First-principles data

Crystal  Symmetry  Method  Result
K₃Mn₂Si₂O₈  P2  DFT-PBE  energy of formation -2.11 eV per atom
Zr₂Te  P6₃/mmc  DFT-r2SCAN  density 6.99 g/cm³; energy above competing phases 122 meV/atom; cohesive energy 5.17 eV/atom; states at Fermi level 0.43 per eV per atom